Crystal  Symmetry  System  Theory  Remark  Surface energy [J/m2]
CoRu$_{5}$Sc$_{6}$(001) slab  #71  13.4 Å film  MACE-MPA-0 (machine-learned potential)  -  1.83
molybdenum diarsenide(110) slab  #12  6.1 Å film  r2SCAN+SOC  doubtful: it includes the strain energy of another functional's geometry  1.13
RuLa$_{5}$Te$_{4}$(001) slab  #87  12.8 Å film  GGA-PBEsol  -  0.47
PdAu2Cu2Zn2  C2/m  (001) surface, 6.3 Å film  PET-OMAD-S (machine-learned potential)  -  1.54
MoHf$_{5}$N$_{6}$(10-10) slab  #189  9.2 Å film  PET-OMat-S (machine-learned potential)  -  1.92
InNiMg(100) slab  #62  4.3 Å film  r²SCAN  -  1.07
Al$_{2}$PdTi$_{3}$(100) slab  #65  5.7 Å film  EAM (force field)  -  1.23
Sn$_{2}$Nb(100) slab  #139  9.1 Å film  vdW-DF2  doubtful: it includes the strain energy of another functional's geometry  1.02
AlCoTi(001) slab  #63  8.0 Å film  HSE12s  doubtful: it includes the strain energy of another functional's geometry  2.42
Pt$_{2}$ScSi(110) slab  #63  10.3 Å film  GGA-PBEsol  -  2.14
ZnIr$_{2}$Sc$_{3}$(110) slab  #123  9.0 Å film  r2SCAN+SOC  doubtful: it includes the strain energy of another functional's geometry  1.69
ScO  R-3m  (11-20) surface, 4.9 Å film  r²SCAN  -  1.33